{"compound": "Au₄Br₈Li₃Na", "space_group": "R3̄m", "system": "-1.2% biaxial strain in the (0001) plane", "method": "DFT (PBEsol)", "computed direct gap Eg,dir [eV]": 2.530}
{"compound": "C₁₀H₂I₂O₂S₂", "space_group": "P2₁/c", "method": "HSE12", "computed direct gap Eg,dir [eV]": 1.992, "mh* (harmonic average over directions) [m0]": 1.278}
{"compound": "Ga₂In₂N₇Sc₃", "space_group": "R3m", "method": "hybrid DFT (HSE06)", "computed direct gap Eg,dir [eV]": 3.197}
{"compound": "Sn5S4Se6", "space_group": "C2/m", "method": "rev-vdW-DF2", "computed direct gap Eg,dir [eV]": 0.682}